Computed values

We ran r2SCAN+D3(BJ) on a Cu-on-Nb substitution in 2H-NbSe₂ (on 1 of 8 sublattice sites) and found that its cell length a is 3.440 angstrom, its unit-cell parameter c is 12.96 angstrom, its average distance from the dopant site to its 6 nearest neighbors is 2.622 angstrom and its atomic volume change ΔΩ/Ω0 is -0.564 %.